Calculated properties

Crystal & Space group & System & Functional & Enthalpy of formation [eV per atom] \\
\hline
YNi2 & Fd-3m & no spin & DFT (PBE) & -0.43 \\
TiNbCo$_{2}$Sn$_{2}$ & P$\bar{4}$m2, tetragonal & - & DFT (PBEsol) & -0.35 \\
MgNi2Sn2 & P-3m1 & - & r2SCAN meta-GGA & -0.24 \\
CsCu$_{2}$ICl$_{2}$ & Cmcm, orthorhombic & - & r2SCAN+rVV10 & -1.07 \\
HfTaAs & Pnma, orthorhombic & - & r2SCAN meta-GGA & -0.80 \\
HfCuGe & P6$_{3}$/mmc, hexagonal & non-spin-polarized & r2SCAN meta-GGA & -0.48 \\
GeAs2Te4 & R3m & - & r2SCAN+rVV10 & -0.01 \\
Hf$_{3}$GeO$_{8}$ & P$\bar{4}$3m, cubic & - & DFT (PBE) & -2.98 \\
MnTiO$_{4}$ & I4$_{1}$md, tetragonal & - & r2SCAN+U & -2.55 \\
NaYbAu$_{2}$ & Cmcm, orthorhombic & - & DFT (PBE) & -0.56 \\
La$_{4}$ThP$_{3}$S$_{2}$ & I4/mmm, tetragonal & - & DFT (PBEsol) & -1.86 \\
Na$_{5}$Li$_{4}$Bi$_{5}$S$_{12}$ & P3m1, trigonal & - & r2SCAN+rVV10 & -0.99 \\
Ca$_{2}$Ni$_{3}$O$_{6}$ & C2/m, monoclinic & - & r2SCAN+rVV10 & -1.87 \\
fluorite-type AuGa$_{2}$ & - & - & r2SCAN meta-GGA & -0.23 \\
Mo$_{3}$B$_{2}$ & Cmmm, orthorhombic & - & r2SCAN meta-GGA & -0.39 \\
Hg$_{6}$Ge$_{3}$Se$_{11}$ & P1, triclinic & - & r2SCAN meta-GGA & -0.24 \\